Calculated properties

Formula, Space group, System, Theory, Remark, Result
BaIn2, P63/mmc, -, r²SCAN+SOC, doubtful, density of states within about 0.4 eV of the Fermi level 0.122 states/eV per atom
1T-NbS2, P-3m1, -, vdW-DF3-opt1, -, density of states within about 0.4 eV of the Fermi level 0.520 states/eV per atom
tetragonal Hf4PbGeAs6, I-42m, -, PBEsol, -, density of states within about 0.4 eV of the Fermi level 0.391 states/eV per atom
MoNi4, I4/m, -, LDA, -, density of states within about 0.4 eV of the Fermi level 1.042 states/eV per atom
Pb3Si4Ge7, R3m, on the lattice of Sn3Si4Ge7, r²SCAN+SOC, -, density of states within about 0.4 eV of the Fermi level 0.141 states/eV per atom
triclinic AgGeSiAsP2, P1, -, PBEsol, -, density of states within about 0.4 eV of the Fermi level 0.181 states/eV per atom; shear modulus (Hill average) 27.98 GPa; Young's modulus (Hill average) 74.92 GPa; highest zone-centre vibration of the computed cell 477.8 cm⁻¹; energy of mixing from AgGeSiP3 and AgGeSiAs3 in the Cm structure 4.809 meV/atom; Poisson's ratio (Hill average) 0.339
orthorhombic Y2AgO2, Fmmm, -, PBEsol, -, density of states within about 0.4 eV of the Fermi level 0.204 states/eV per atom
tetragonal Mn3FeNi2, P4/mmm, -, HSE06, doubtful: it relaxed to a cell whose proportions differ from the given one's by over 8%, density of states within about 0.4 eV of the Fermi level 0.262 states/eV per atom; spin polarisation near the Fermi level -3.27 %; largest spin moment on one atom 4.028 μB
monoclinic Si5Se7, C2/m, -, PBEsol, -, density of states within about 0.4 eV of the Fermi level 0.298 states/eV per atom; shear modulus (Hill average) 23.73 GPa; Young's modulus (Hill average) 58.08 GPa; Poisson's ratio (Hill average) 0.224; longitudinal speed of sound in a polycrystal 3.775 km/s; transverse speed of sound in a polycrystal 2.253 km/s
tetragonal YInSc2Te2, P4mm, -, LDA, -, density of states within about 0.4 eV of the Fermi level 0.904 states/eV per atom
orthorhombic Mg3HfZr2Ni6, Immm, -, PBEsol, -, density of states within about 0.4 eV of the Fermi level 0.724 states/eV per atom; shear modulus (Hill average) 57.03 GPa; Young's modulus (Hill average) 149.8 GPa; highest zone-centre vibration of the computed cell 306.2 cm⁻¹; energy of mixing from MgZrNi2 and MgHfNi2 in the Fm-3m structure 0.333 meV/atom; Poisson's ratio (Hill average) 0.313
W2InGaO8, Imm2, at 1.5 GPa, LAK, -, density of states within about 0.4 eV of the Fermi level 0.441 states/eV per atom